Simulation summary

Na3AlF6 [#146] was studied in r²SCAN, for one domain at 0 K, where its absolute value of the piezoelectric charge constant d33 along the c axis equals 25.4 pC/N.
CaGeN2 [I-42d] was studied in r²SCAN, for one domain at 0 K, where its absolute value of the piezoelectric charge constant d33 along the c axis equals 0.0 pC/N.
CuScTe2 [P3m1] was studied in r²SCAN, for one domain at 0 K, where its absolute value of the piezoelectric charge constant d33 along the c axis equals 2.0 pC/N.
Within r²SCAN, for one domain at 0 K, delta-TaON is found to have an absolute value of the piezoelectric charge constant d33 along the c axis of 2.1 pC/N.
Within r²SCAN, for one domain at 0 K, Ca7Mg5Te4O24 [#1] is found to have an absolute value of the piezoelectric charge constant d33 along the c axis of 0.2 pC/N.
Within r²SCAN, for one domain at 0 K, Rb4Ta3SbO12 [Pm] is found to have an absolute value of the piezoelectric charge constant d33 along the c axis of 42.5 pC/N.
Within r²SCAN, for one domain at 0 K, YBiF6 [Amm2] is found to have an absolute value of the piezoelectric charge constant d33 along the c axis of 0.9 pC/N.
Bi2WO6 [Pca21] was studied in r²SCAN, for one domain at 0 K, where its absolute value of the piezoelectric charge constant d33 along the c axis equals 30.5 pC/N.
Na5AsS4F2 [Amm2] was studied in r²SCAN, for one domain at 0 K, where its absolute value of the piezoelectric charge constant d33 along the c axis equals 9.1 pC/N.
Cs4MgGe3Cl12 [R3m] was studied in r²SCAN+rVV10, for one domain at 0 K, where its absolute value of the piezoelectric charge constant d33 along the c axis equals 26.2 pC/N.
Within r²SCAN, for one domain at 0 K, BaTeF6 [Fdd2] is found to have an absolute value of the piezoelectric charge constant d33 along the c axis of 18.3 pC/N.
KIO3 [#161] was studied in r²SCAN, for one domain at 0 K, where its absolute value of the piezoelectric charge constant d33 along the c axis equals 73.3 pC/N.
Within PBEsol, for one domain at 0 K, LiAl2Se3Br [#8] is found to have an absolute value of the piezoelectric charge constant d33 along the c axis of 1.4 pC/N.
BaTaNbO6 [#2] was studied in a symmetry test for piezoelectricity, where its absolute value of the piezoelectric charge constant d33 along the c axis equals 0.0 pC/N, its highest piezoelectric coupling k² for thickness-longitudinal vibration equals 0.0 %, its largest d33 over all crystal orientations equals 0.0 pC/N, its largest e33 over all crystal orientations equals 0.00 C/m2, its highest e31,f of a substrate-clamped film equals 0.00 C/m2 and its maximum piezoelectric voltage constant g33 equals 0 mV m/N.
betaII-Li3VO4 was studied in r²SCAN, for one domain at 0 K, where its absolute value of the piezoelectric charge constant d33 along the c axis equals 10.7 pC/N.
Within LDA, for one domain at 0 K, Ca2MgGaN3 [#8] is found to have an absolute value of the piezoelectric charge constant d33 along the c axis of 0.9 pC/N.